DFT results

Crystal; Symmetry; System; Method; Result
AgAs2; Pnnm, No. 58; (001) surface, 4.5 Å thick film; PBE; "mean nearest-neighbor separation 2.505 Å; film thickness t from the outermost nuclear positions 2.801 Å; minimum distance between any two atoms 2.446 Å"
tetragonal LaC2; I4/mmm; (110) surface, 5.6 Å film; PBE; "mean nearest-neighbor separation 1.746 Å; film thickness t from the outermost nuclear positions 2.793 Å; minimum distance between any two atoms 1.299 Å"
Sn2PtS2Se4; Cm; sheet, 1 layer; PBE+D3(BJ); "mean nearest-neighbor separation 2.543 Å; thickness d from the bottommost to the topmost atom 3.245 Å; unit cell dimension a 3.735 Å; b-axis lattice constant 19.26 Å"
YAl2N3; P21/m; (100) surface, 5.6 Å film; r2SCAN; "mean nearest-neighbor separation 1.959 Å; film thickness t from the outermost nuclear positions 4.302 Å; minimum distance between any two atoms 1.837 Å"
RuFe2Ni; P4/mmm, No. 123; (110) surface, 6.3 Å thick film; PBEsol; "mean nearest-neighbor separation 2.430 Å; film thickness t from the outermost nuclear positions 4.327 Å; minimum distance between any two atoms 2.376 Å"
HfTiGe2Si2; F222, No. 22; (110) surface, 8.6 Å thick film; r2SCAN; "mean nearest-neighbor separation 2.530 Å; film thickness t from the outermost nuclear positions 8.054 Å; minimum distance between any two atoms 2.401 Å"
bcc Fe; Im-3m; (111) surface, 4.9 Å film; PBE; "mean nearest-neighbor separation 2.412 Å; film thickness t from the outermost nuclear positions 3.870 Å; minimum distance between any two atoms 2.385 Å"
Pd2Ni3; Immm, No. 71; (001) surface, 13.3 Å thick film; PBEsol; "mean nearest-neighbor separation 2.461 Å; film thickness t from the outermost nuclear positions 11.65 Å; minimum distance between any two atoms 2.389 Å"
Fe2CoPd; P4/mmm, No. 123; (110) surface, 5.8 Å thick film; PBE; "mean nearest-neighbor separation 2.468 Å; film thickness t from the outermost nuclear positions 3.950 Å; minimum distance between any two atoms 2.380 Å"
InScZnO4; R3m, No. 160; (11-20) surface, 5.1 Å thick film; PBEsol; "mean nearest-neighbor separation 1.963 Å; film thickness t from the outermost nuclear positions 3.519 Å; minimum distance between any two atoms 1.885 Å"
Li2GaAlO4; C2/m, No. 12; (010) surface, 4.3 Å thick film; PBEsol; "mean nearest-neighbor separation 1.865 Å; film thickness t from the outermost nuclear positions 2.921 Å; minimum distance between any two atoms 1.743 Å"
CdHgSe2; P3m1, No. 156; (11-20) surface, 8.8 Å thick film; PBE; "mean nearest-neighbor separation 2.637 Å; film thickness t from the outermost nuclear positions 7.025 Å; minimum distance between any two atoms 2.608 Å"